{"compound": "gas-phase dissociation BeMe2 → BeMe + CH3", "method": "r2SCAN-D4//ωB97X-D3(BJ)", "remark": "not checked against measurements", "bond dissociation energy at 0 K [eV]": 3.68}
{"compound": "low-density non-crystalline InGaZnO4 (mass density 5.53 g/cm³)", "system": "Zn atom (bonded to 4 O and 1 H; to 5 O without the defect; 1.84 Å from the defect) at an O vacancy holding one H (charge -1; as H on metal; the missing O was bonded to 1 In, 1 Ga and 1 Zn; nearest metals Ga at 1.8 Å, Zn at 1.9 Å, In at 2.6 Å, Ga at 2.8 Å and Ga at 3.4 Å)", "method": "LAK on r2SCAN geometries", "remark": "such values missed their lab check; a learned potential made the glass; metals trap two of the electrons, and in HSE06 such forms are almost never as stable as charge +1", "quadrupole coupling C_Q of ⁶⁷Zn [MHz]": 23.6}
{"compound": "initially bare α-Al2O3(0001), after adsorbing 5.1 HBr per nm²", "system": "removal of one surface atom as AlBr3(g), 1.37 nm² cell", "method": "rev-vdW-DF2//r2SCAN+rVV10", "remark": "not checked against measurements; an upper bound", "removal energy (at the easiest site found, with any ligands taken from the surface) [eV]": 6.21}
{"compound": "gas-phase dissociative electron attachment e⁻ + MoEtCl → MoEt + Cl⁻", "method": "CCSD(T)//ωB97X-D3(BJ)", "remark": "not checked against measurements", "thermochemical threshold energy at 0 K [eV]": 0.90}
{"compound": "SiPh(OMe)3 adsorbed on β-Si3N4(0001) with 6.0 NH2 and 6.0 NH per nm²", "system": "coverage 0.67 × 10¹⁴ cm⁻², molecular state", "method": "HSE06-D3//r2SCAN+rVV10", "remark": "not checked against measurements", "adsorption energy (negative if bound) [eV]": -0.86}
{"compound": "Ru (0001), bare", "system": "reaction [C4H9S]* + Hf(MeCp)2Me(OMe) → Me* + [C4H9S]Hf(MeCp)2(OMe) (Hf(MeCp)2Me(OMe) = methoxo(methyl)bis(methylcyclopentadienyl)hafnium) at a full inhibitor layer of butanethiol (bound by BuSH → C4H9S* + ½ H2; 5.7 per nm²), less one molecule per cell,, surface cell area 1.57 nm², p = 10 Pa", "method": "transition-state theory on optB88-vdW//r2SCAN+rVV10", "remark": "not checked against measurements; from a constrained structure, not a true saddle; the final products' energy is unknown; with estimated vibrations", "log10 of the net rate per site in s⁻¹, ignoring competing reactions (150 °C)": -38.9, "log10 of the net rate per site in s⁻¹, ignoring competing reactions (250 °C)": -32.3, "log10 of the net rate per site in s⁻¹, ignoring competing reactions (350 °C)": -27.8}
{"compound": "4H-SiC", "space_group": "P63mc", "system": "Be-on-C substitution, 4H, C(k) site, q = -2", "method": "r2SCAN", "displacement of Be from the lattice site [Å]": 0.02}
{"compound": "FeAl", "space_group": "Pm-3m", "system": "slip by 1/2[11-1] on the (112) plane", "method": "LDA on r2SCAN geometries", "remark": "not checked against measurements", "unstable stacking fault energy (relaxed only along the normal) [mJ/m²]": 1228, "fault energy after the whole slip (relaxed only along the normal) [mJ/m²]": 616}
{"compound": "low-cristobalite SiO2(101) with 4.9 F per nm²", "system": "ligand transfer F* + AlCl(CH3)2 → Cl* + AlF(CH3)2, which hands Cl to a top Si atom (originally bonded to 3 O and 1 F), surface area of 1.63 nm² per cell", "method": "ωB97M-V//r2SCAN+rVV10", "remark": "r2SCAN+rVV10 missed its lab check on barriers; a higher saddle may lie on the way; the saddle covers only part of the step", "activation barrier (from the adsorbed state) [eV]": 0.76, "transition-state energy (relative to the separated reactants) [eV]": 0.17, "overall barrier (largest rise from any state to a later one, desorption included) [eV]": 0.89}
{"compound": "H-covered Si(001)-2×1, with one As atom just under the site", "system": "reaction H* + H* → H2(g) (recombinative desorption) at the two atoms of one dimer (Si-H and Si-H), 2.36 nm² cell", "method": "r2SCAN+rVV10", "remark": "its electronic state is in doubt", "zero-point correction to the reaction energy (to the separated products) [eV]": -0.16}
{"compound": "Σ59 (553)[1-10] symmetric tilt grain boundary in rock-salt HfN", "method": "r2SCAN", "remark": "not checked against measurements; a lower structure may exist; may depend on the cell's size", "grain boundary energy [J/m²]": 1.737, "excess volume per area [Å]": 0.51}
{"compound": "V_O in a-In-Ga-Zn-O (In:Ga:Zn = 10:1:1)", "system": "simulation cell of 177 atoms, sample ID 3, Fermi level at the conduction band bottom, energies vs. ½O2", "method": "HSE06", "remark": "a learned potential made the glass; not checked against measurements", "formation energy at the most stable site (charge 0) [eV]": 2.28}
{"compound": "wurtzite ZnO", "space_group": "P63mc", "system": "vacant Zn site complexed with a Ga-on-Zn substitution, charge +1, spin 1, about Cs symmetry, nucleus: Zn with 4 O at 1.94 to 2.00 Å, 2.0 Å from the atom with the most spin, mean of 2 alike, the higher in isotropic coupling's size of 2 such", "method": "PBEsol on HSE06 geometries", "quadrupole coupling eQVzz/h of ⁶⁷Zn [MHz]": 11.9, "net spin on the atom (in its Voronoi cell) [electrons]": 0.018}
{"compound": "RuO4 on the chlorinated (-111) surface of monoclinic HfO2, carrying 2.3 terminal and 6.9 bridging Cl per nm²", "system": "coverage 0.76 × 10¹⁴ cm⁻², molecular state", "method": "r2SCAN+rVV10", "shortest nonbonded distance from adsorbate Ru to surface Cl [Å]": 3.59, "largest change in Ru-O bond length on adsorption [Å]": 0.006}
{"compound": "SiBr2* dissociation to SiBr* + Br* over the hexagonal MoSi2(10-11) surface with Si termination", "method": "rev-vdW-DF2", "remark": "not checked against measurements; the surface itself rearranges", "reaction energy (each species adsorbed separately) [eV]": -0.57}
{"compound": "single-atom Cl adsorbate on free-standing penta-PdS2 monolayer", "method": "rev-vdW-DF2", "remark": "not checked against measurements", "binding energy of the free neutral atom to the sheet (positive if bound) [eV]": 1.47}
{"compound": "H atom transfer from adsorbed SiHCH3 to the Si-terminated TaSi2(10-12) surface, leaving SiCH3*", "method": "rev-vdW-DF2", "remark": "this method missed its lab check; the surface itself rearranges", "activation barrier from the adsorbed reactant [eV]": 0.10}
{"compound": "CH2CCH* + O* → CHCCH* + OH* on Mo(321)", "method": "harmonic transition-state theory on RPBE//rev-vdW-DF2", "log10 of the forward rate constant in s⁻¹ (200 °C, per site at unit coverages)": -2.8, "log10 of the forward rate constant in s⁻¹ (300 °C, per site at unit coverages)": -0.1, "log10 of the forward rate constant in s⁻¹ (400 °C, per site at unit coverages)": 1.8, "log10 of the backward rate constant in s⁻¹ (300 °C, per site at unit coverages)": 1.6}
{"compound": "N on O's site in a stack of amorphous HfO2 between TaN(001) electrodes", "system": "distance to the outermost electrode plane 2.1 Å, interface 1, neighbours: 3 Hf, 1 Ta, sheet density 8.0×10¹³ cm⁻²", "method": "LAK", "remark": "one site in one model; not checked against measurements", "formation energy at the electrode's Fermi level (against N2 molecules and O2 molecules) [eV]": 2.43}
{"compound": "HN(CH3)2* dissociation to N(CH3)2* + H* on the IrAl(110) surface exposing both Al and Ir", "method": "rev-vdW-DF2", "N-H distance in the transition state (breaking bond) [Å]": 1.63, "magnitude of the transition state's imaginary frequency (rigid slab) [cm-1]": 546, "net Bader charge on the adsorbate in the transition state [e]": -0.46, "zero-point correction to the forward barrier [eV]": -0.25}
{"compound": "bare C54-phase TiSi2(001)", "system": "Cl atom (bonded to Ti of the surface) of reacted TaCl5 (split into Cl4Ta (on Si and Ti) and Cl (on Ti)), surface coverage 0.64 nm⁻²", "method": "r2SCAN ΔSCF on r2SCAN+rVV10 geometries", "remark": "its lab check passed, but had no case like this; the thin slab distorts; the surface is metastable, as it has a lower form; other products may be lower", "core-level Cl 2p3/2 binding energy (from the Fermi level, calibrated to one measured line) [eV]": 198.06}
{"compound": "TiN(001)/a-HfO2/TiN(001) MIM structure", "system": "N atom (bonded to 6 Ti at 2.11 to 2.13 Å; 4.2 Å into the electrode from the electrode's outer plane) in a stack", "method": "LAK ΔSCF on r2SCAN geometries", "remark": "atoms' shifts narrowly missed their lab check; one small model of the interface; the stack has a lower, rebuilt form", "core-level N 1s binding energy (from the Fermi level, calibrated to one measured line) [eV]": 397.06, "core-level N 1s binding-energy shift (relative to the mean line inside the electrode) [eV]": 0.00}
{"compound": "surface reaction SiHF3_ads → SiHF2_ads + F_ads on single-crystal Rh(111)", "method": "harmonic transition-state theory on r2SCAN+rVV10//rev-vdW-DF2", "remark": "the same calculation in rev-vdW-DF2 missed its lab check on barriers; it probably has a faster way to split; DFT didn't follow the whole path; the slab's lower magnetic state isn't used", "log10 of the forward rate constant in s⁻¹ (200 °C)": 4.1, "log10 of the forward rate constant in s⁻¹ (300 °C)": 5.4, "log10 of the forward rate constant in s⁻¹ (400 °C)": 6.4, "log10 of the backward rate constant in s⁻¹ (300 °C, per site at unit coverages)": 10.0, "log10 of the reaction probability per collision from the gas (300 °C)": -6.9}
{"compound": "vapor-phase elimination of atomic F from HfF(NH2) to give Hf(NH2)", "method": "r2SCAN-D4//ωB97X-D3(BJ)", "remark": "not checked against measurements; the spin-orbit correction may lower a closed shell slightly too much", "bond dissociation energy at 0 K [eV]": 6.93}
{"compound": "Si", "space_group": "Fd-3m", "system": "In_Si at the (111) intrinsic stacking fault, charge state -1", "method": "r2SCAN (VASP)", "remark": "not checked against measurements", "segregation energy (on the site nearest the fault plane, negative if bound) [eV]": -0.110}
{"compound": "F⁺ fragment ion production via e⁻ + TiF4(PH3) → TiF3(PH3) + F⁺ + 2e⁻ in the gas phase", "method": "PBE0-D3(BJ)//ωB97X-D3(BJ)", "remark": "not checked against measurements", "thermochemical threshold energy at 0 K [eV]": 22.77}
{"compound": "La-substituted m-phase Hf0.5Zr0.5O2 (P21/c) with a La cation fraction of 6.25% and a compensating O-vacancy fraction of 1.56%", "system": "epitaxially strained to the (111) plane of the polar phase at +1% biaxial strain, in its own lowest-energy orientation, single Hf15Zr15La2O63 SQS", "method": "PBEsol", "remark": "not checked against measurements", "shortest edge of the pseudocubic cell [Å]": 4.960, "middle edge of the pseudocubic cell [Å]": 5.115, "longest edge of the pseudocubic cell [Å]": 5.317}
{"compound": "Ti(C2H5)Br3(ads) → TiBr3(ads) + C2H5(ads) on Al3Ti(110) with Al termination", "method": "harmonic transition-state theory on rev-vdW-DF2", "remark": "this method missed its lab check on barriers; the program warned about an electronic state", "log10 of the backward rate constant in s⁻¹ (300 °C, per site at unit coverages)": 9.6}
{"compound": "W (110), bare", "system": "reaction HfI4 → HfI3* + I* at a full inhibitor layer of butylphosphonic acid (bound by BuPO3H2 → PC4H10O3* + ½ H2; 5.4 per nm²), surface cell area 1.48 nm², p = 10 Pa", "method": "transition-state theory on r2SCAN+rVV10", "remark": "not checked against measurements; from a constrained structure, not a true saddle; the final products' energy is unknown; with estimated vibrations", "log10 of the net rate per site in s⁻¹, ignoring competing reactions (150 °C)": -91.1, "log10 of the net rate per site in s⁻¹, ignoring competing reactions (250 °C)": -74.1, "log10 of the net rate per site in s⁻¹, ignoring competing reactions (350 °C)": -62.5}
{"compound": "Zr2Al", "space_group": "I4/mcm", "method": "r2SCAN + Boltzmann transport", "remark": "this method missed its lab check; the mean free path is too short for Boltzmann transport to be reliable", "phonon-limited resistivity at 673 K (along a) [μΩ cm]": 124, "phonon-limited resistivity at 673 K (along c) [μΩ cm]": 79.9, "phonon-limited resistivity at 673 K (averaged over directions) [μΩ cm]": 105}
{"compound": "Cu4 cluster adsorbed on clean RuO2(110)", "system": "unreacted with the surface", "method": "RPBE", "remark": "the same calculation in r2SCAN+rVV10 missed its lab check; the slab's magnetism may be an artefact", "energy of the heaped or upright form less the flat-lying form [eV]": 0.56}
{"compound": "HfRhSn", "space_group": "P-62m", "system": "geometry optimized at the r²SCAN level", "method": "PBEsol + Boltzmann transport with a constant mean free path", "remark": "not checked against measurements", "transverse orbital magnetoresistance Δρ/ρ (averaged over three axes, with field times mean free path at 100 T nm) [%]": 1.2, "transverse orbital magnetoresistance Δρ/ρ (averaged over three axes, with field times mean free path at 1000 T nm) [%]": 62, "longitudinal orbital magnetoresistance Δρ/ρ (averaged over three axes, with field times mean free path at 100 T nm) [%]": 0.83, "longitudinal orbital magnetoresistance Δρ/ρ (averaged over three axes, with field times mean free path at 1000 T nm) [%]": 34}